DFT results

monoclinic (P21/c) HfO2 with S on 3.12% of the anion sites, stress-free, Hf32O62S2 cell | HSE06 on r²SCAN+rVV10 geometries (remark: not checked against measurements) | highest filled level relative to the polar Pca21 phase's (aligned at the anions): -0.05 eV | lowest empty level relative to the polar Pca21 phase's (aligned at the anions): -0.10 eV
non-polar orthorhombic (Pbcn) HfO2 with S on 1.56% of the anion sites, stress-free, Hf32O63S cell | HSE06 on r²SCAN+rVV10 geometries (remark: not checked against measurements) | highest filled level relative to the polar Pca21 phase's (aligned at the anions): -0.36 eV | lowest empty level relative to the polar Pca21 phase's (aligned at the anions): 0.01 eV
barium and tantalum co-doped Hf0.5Zr0.5O2, antipolar orthorhombic phase (Pbca), at 6.25% and 12.5% of cation sites, respectively, stress-free, one quasi-random Hf13Zr13Ta4Ba2O64 cell | HSE06 on r²SCAN+rVV10 geometries (remark: not checked against measurements) | highest filled level relative to the polar Pca21 phase's (aligned at the anions): 0.04 eV | lowest empty level relative to the polar Pca21 phase's (aligned at the anions): -0.10 eV
P21/c monoclinic phase of ZrO2 with K dopants at 6.25% of cation sites and charge-neutralizing O vacancies at 4.69% of sites, stress-free, one quasi-random Zr30K2O61 cell | HSE06 on r²SCAN+rVV10 geometries (remark: not checked against measurements; a more distorted form of the stress-free polar phase is lower) | highest filled level relative to the polar Pca21 phase's (aligned at the anions): -0.03 eV | lowest empty level relative to the polar Pca21 phase's (aligned at the anions): -0.14 eV